DFT results

With r2SCAN+rVV10, we obtain for BSi2P (I-42d) (remark: doubtful: it includes the strain energy of another functional's geometry) a formation energy of -0.21 eV per atom.
With r2SCAN+SOC, we obtain for Cu2In4SbAsTe4 (C222) a formation energy of -0.34 eV per atom.
Calculations on Ti3Te (Pm-3n) with DFT-HSE06 (remark: doubtful: it includes the strain energy of another functional's geometry) yield a formation energy of -0.37 eV per atom.
Calculations on monoclinic Te₃SeO₈ (Pm, monoclinic) with SCAN+rVV10 yield a formation energy of -1.07 eV per atom.
Calculations on orthorhombic TiSnTe₄ (P222₁, orthorhombic) with AM05 (remark: doubtful: it includes the strain energy of another functional's geometry) yield a formation energy of -0.30 eV per atom.
Calculations on monoclinic Sc₄SbTe₄ (C2/m, monoclinic) with DFT-PBEsol yield a formation energy of -1.20 eV per atom.
Calculations on trigonal Ta₂RuV₂N₅ (P3m1, trigonal) with DFT-PBEsol yield a formation energy of -0.87 eV per atom.
With DFT-r2SCAN, we obtain for hexagonal LaTlO₃ (P6₃/mmc, hexagonal) a formation energy of -2.27 eV per atom.
With DFT-r2SCAN, we obtain for orthorhombic SrCaSb₂O₄Cl₂ (Amm2, orthorhombic) a formation energy of -2.29 eV per atom.
Calculations on tetragonal LaGe₂TaO₈ (I-4, tetragonal) with DFT-PBEsol yield a formation energy of -2.39 eV per atom.
Calculations on BaAuNiAs2 (I-4m2) with DFT-r2SCAN yield a formation energy of -0.56 eV per atom.
Calculations on orthorhombic Zr₃AgAu₅Al₃ (Imm2, orthorhombic) with PET-OMat-S (machine-learned potential) yield a formation energy of -0.51 eV per atom.
With WC, we obtain for MgScCu3Ag (R3m) (remark: doubtful: it includes the strain energy of another functional's geometry) a formation energy of -0.18 eV per atom.
Calculations on K2PtO2 (Cmc21) with DFT (LDA) (remark: doubtful: it includes the strain energy of another functional's geometry) yield a formation energy of -1.33 eV per atom.
Calculations on hexagonal VIrCo (P6₃/mmc, hexagonal) with mBEEF yield a formation energy of -0.41 eV per atom.
With DFT-r2SCAN, we obtain for rhombohedral CaGeTe₂ (R-3m, rhombohedral) a formation energy of -0.89 eV per atom.